First-principles data

Q: What does PBEsol give for KLaNbRuO6 in F-43m (-1.5% uniaxial strain along [111]) (remark: doubtful)?
A: The magnetic moment is 0.06 μB/atom.

Q: What does PBEsol give for Ga2AlAs3 in P3m1 (+0.8% biaxial strain in the (0001) plane)?
A: The volume is 23.3 Å³/atom.

Q: What does r2SCAN give for RuIrGeSi in #99?
A: The elastic constant C44 is -76.36 GPa.

Task: estimate the r2SCAN+D3(BJ) result for Ga5Al3Se6S2 in #156.
Answer: calculated band gap 1.30 eV

Q: What does MACE-MPA-0 (machine-learned potential) give for AsGaSc2N4 in Pm?
A: The formation energy is -0.83 eV/atom.

Task: estimate the PET-OMat-S (machine-learned potential) result for Mn2SnSi in #187.
Answer: bulk modulus 132 GPa

Q: What does MACE-MPA-0+D3(BJ) (machine-learned potential) give for ScYAlN3 in #156?
A: The bulk modulus is 193 GPa.

Q: What does PBEsol give for ScNaInHg in #129?
A: The volume is 22.0 Å³/atom.